Q: What does MACE-MPA-0 (machine-learned potential) give for the Rb_Ba defect in Ba2ScRuO6 (Fm-3m, #225) (site fraction 1/6) (remark: not the ground state)?
A: The substitutional energy is 3.50 eV.